r2SCAN+rVV10 predicts that an N atom (in C8H24N4Ta; bonded to 2 C and Ta; one of 3 alike) of the adsorbed product of the step O-H* + Ta(NMe2)5 → O-Ta(NMe2)4* + HNMe2 on (-111)-oriented monoclinic HfO2 after surface hydroxylation (2.3 × 10¹⁴ terminal and 2.3 × 10¹⁴ bridging OH groups/cm²) (adsorbate coverage of 0.76 per nm²) (remark: the product may have lower forms) has a N-C bond length (min) of 1.45 Å, a maximum bond distance r_max(N–C) of 1.46 Å, a d(N–Ta) of 2.04 Å and a perpendicular height above the outermost heavy atom of the adsorbate-free substrate of 2.7 Å.
HSE06-D3(BJ)//r2SCAN+rVV10 predicts that the reaction O-H* + O-PO(OMe)2* → (O)2PO(OMe)* + MeOH (later ligand exchange; following O-H* + PO(OMe)3 → O-PO(OMe)2* + MeOH; the grafted P is bonded to one O of the surface) on a-SiO2 at a surface coverage of 4.1 OH/nm² (A_cell = 1.45 nm²) (remark: one patch of a glass that a learned potential made) has a vacuum-referenced LUMO level of the slab after the step and desorption of any gaseous product of -1.44 eV.